First-principles data

At the r2SCAN molecular dynamics level, the Al primary knock-on atom (PKA) in aluminum antimonide (space group F-43m) (bonded to 4 Sb, 144-atom cell at 0 K, kicked along [0.27 -0.77 1], 48° from pointing at a bonded neighbour, on a line that passes 1.1 Å from the Al atom 4.2 Å ahead) (remark: not checked against measurements; from the kinematics of one head-on collision with a free atom) shows a threshold Xe ion energy for any lasting displacement damage of 16.8 eV and an electron beam energy threshold for any lasting displacement damage of 106 keV.
According to CCSD(T)//ωB97X-D3(BJ), the gas-phase reaction SiHCl₂I + HI → SiHClI₂ + HCl (remark: the same calculation in ωB97M-V missed its lab check on activation energies; its basis overbinds saddles with such heavy atoms, so the barrier is probably too low) has an enthalpic barrier at 298 K from infinitely separated reactants along the singlet reaction path of 166.6 kJ/mol.
At the rev-vdW-DF2 level, Sc(Me-amd)Cp2 adsorbed on Al/Sc-terminated Al3Sc(111) precovered with 2.5 CH3CH(CH2)CH3 per nm² (2.03 nm² cell, Me-amd: N,N'-dimethylacetamidinate) shows a shortest C–Sc bond length between adsorbate and surface of 2.54 Å, a d_max(Sc-N) within the adsorbate of 2.17 Å, a d_max(C-N) within the adsorbate of 1.45 Å, a d_max(Sc-C) within the adsorbate of 2.57 Å and a max. C-C bond length (adsorbate) of 1.50 Å.
According to PBEsol ΔSCF on r2SCAN+rVV10 geometries, a C atom (bonded to 3 H and O) of intact adsorbed MeOH on bare Pd(111) (coverage 0.95 per nm²) (remark: not checked against measurements) has a core-level C 1s binding-energy shift (relative to C bonded to 3 H and O in gaseous MeOH, after adding the adsorbate-free surface's work function) of -1.38 eV.
According to r2SCAN meta-GGA, an O atom (bonded to 3 In and 1 Ga; 3.42 Å from the defect) at interstitial H (charge +1; as a hydroxyl; nearest metals Zn at 2.2 Å, In at 2.4 Å, In at 2.6 Å, Ga at 2.6 Å and In at 2.9 Å) in amorphous oxide with a metal composition of In:Ga:Zn = 3:1:1 (remark: not checked against measurements; a learned potential made the glass; without the cell's charged background, about 0.2 eV higher per unit of positive charge; with the core hole its sign may differ) has an O 1s BE shift (initial state only) vs. mean O BE of the defect-free film of -0.13 eV and an initial-state chemical shift of the O 1s XPS binding energy from the same atom's defect-free value of 0.23 eV.
According to HSE06 hybrid DFT, Pb on Zn's site in zinc-blende ZnSe (space group F-43m) (net spin 0 μB at charge +2 and 1 μB at charge +1) has a double donor level (+/2+) above Ev of 0.44 eV and a double donor level (+/2+) below Ec of 1.99 eV.
According to HSE06 hybrid DFT, a substitutional Au impurity at the Mo site (AuMo) in rhombohedral molybdenum disulphide has a nearest-neighbor Au-S distance (charge state +1) of 2.35 Å, an Au displacement from the ideal lattice site, charge state +1 of 0.55 Å, a nearest-neighbor Au-S distance (charge state 0) of 2.35 Å, an Au displacement from the ideal lattice site, charge state 0 of 0.51 Å, a nearest-neighbor Au-S distance (charge state -1) of 2.34 Å and an Au displacement from the ideal lattice site, charge state -1 of 0.58 Å.
According to r2SCAN meta-GGA, the substitutional Al-Cl pair (both on Mo sites) in molybdenum (space group Im-3m) (108-site supercell, 5.13 Å apart, on lattice sites 5.23 Å apart, sharing no host neighbours) has a V_rel(pair) − ΣV_rel(isolated defects) of 0.0 Å³, a max. displacement of a matrix atom of 0.08 Å, a Bader charge on Al of 1.05 e, a shortest Al-Mo interatomic distance of 2.76 Å, an off-center displacement of Al of 0.01 Å and a Bader charge on Cl of -0.79 e.
At the r2SCAN meta-GGA level, a Ga atom (bonded to 4 O; 2.65 Å from the defect) at an O vacancy (charge +2; the missing O was bonded to 2 Ga and 2 Zn; nearest metals Zn at 2.1 Å, Ga at 2.5 Å, Ga at 2.6 Å, Ga at 2.6 Å and Zn at 2.7 Å) in non-crystalline Ga-Zn oxide of metal composition Ga:Zn = 1:2 (remark: not checked against measurements; a learned potential made the glass; without the cell's charged background, about 0.2 eV higher per unit of positive charge; with the core hole its sign may differ) shows a Ga 1s BE shift (initial state only) vs. mean Ga BE of the defect-free film of -0.22 eV and an initial-state chemical shift of the Ga 1s XPS binding energy from the same atom's defect-free value of 0.02 eV.
At the r2SCAN meta-GGA level, an O atom (bonded to 3 In; 3.32 Å from the defect) at an O vacancy (charge 0; the missing O was bonded to 4 In; nearest metals In at 1.4 Å, In at 2.0 Å, In at 2.4 Å, In at 2.5 Å and Zn at 3.3 Å) in amorphous In-Zn oxide (In:Zn = 1:1) (remark: not checked against measurements; a learned potential made the glass; with the core hole its sign may differ) shows an O 1s BE shift (initial state only) vs. mean O BE of the defect-free film of -0.08 eV and an initial-state chemical shift of the O 1s XPS binding energy from the same atom's defect-free value of 0.15 eV.
At the CCSD(T)//ωB97X-D3(BJ) level, BF₃⁻ formation by DEA to BF₃·THF with loss of THF in the gas phase (thf: tetrahydrofuran) (remark: not checked against measurements) shows a reaction threshold energy from thermochemistry at 0 K of 1.38 eV.
According to RPBE//r2SCAN+rVV10, the etch step (*O)2SiCl2 + HCl(g) → (*O)SiCl3 + *OH (HCl breaking the Si-O back bond) on α-quartz SiO2(0001) with 9.7 geminal silanols per nm² (1.44 nm² cell) (remark: not checked against measurements) has an E_ads of the reactant (negative if bound) of 0.05 eV, a reaction energy ΔEr (product relative to isolated reactants) of 1.20 eV and a ΔE_rxn (separated reactants → product, best site found) of 0.59 eV.
According to PBEsol on HSE06 geometries, the Ga-C pair (GaAl–CAl) in corundum (aluminum oxide) (charge +2, spin 1/2, about C1 symmetry, nucleus: Al with 5 O at 1.80 to 1.94 Å, 1.88 Å from the atom with the most spin) has a ²⁷Al nuclear quadrupole coupling constant (NQCC) of 5.87 MHz and a local spin population from Voronoi analysis of -0.002 electrons.
According to DD-PBE0, hydrogen interstitial defect in amorphous Al-Sn-Zn oxide of metal composition Al:Sn:Zn = 1:2:4 (remark: a learned potential made the glass; not checked against measurements; a larger cell would probably lower r2SCAN's barrier at some sites) has a σ of the lowest single-hop energy barrier over sites, metal-bound H → hydroxyl, charge -1 of 0.38 eV.
According to r2SCAN meta-GGA, a substitutional Cr impurity at the Si site (CrSi) in trinickel silicide (space group Pm-3m) has a Bader charge on Cr of 0.88 e, a μ(Cr) of 2.15 μB, a defect relaxation volume of 2.2 Å³ and a shortest Cr-Ni interatomic distance of 2.47 Å.
According to PBEsol (partly with r2SCAN force constants) + T-matrix and Boltzmann transport, a substitutional Cr impurity at the Zn site (CrZn) in zincite (zinc oxide) (charge +1, 3 unpaired electrons, no free-carrier scattering, 1e20 defects/cm³, averaged over directions) (remark: the same calculation in r2SCAN missed its lab check on dopants that give free carriers; the defect's scattering is probably a little low; leaves out scattering by the defect's spin or reorientation; the force constants are rough; sensitive to a small gap between the defect's levels) has a lattice thermal conductivity κL at 200 K of 41.2 W/(m K), a lattice thermal conductivity κL at 400 K of 22.0 W/(m K) and a lattice thermal conductivity κL at 600 K of 14.7 W/(m K).